Computed values

crystal; case; theory; remark; quadrupole coupling C_Q of ⁷¹Ga [MHz]; field-gradient asymmetry η
a-InGaZnO₄; "Ga atom (bonded to 4 O; 3.91 Å from the defect) at an O vacancy holding one H (charge -1; as H on metal; the missing O was bonded to 3 In and 1 Ga; nearest metals Ga at 1.5 Å, Zn at 1.9 Å, Ga at 2.2 Å, Zn at 3.2 Å and Ga at 3.3 Å)"; DFT-r2SCAN; "such values missed their lab check; a learned potential made the glass; metals trap two of the electrons, and in HSE06 such forms are almost never as stable as charge +1"; 21.3; 0.76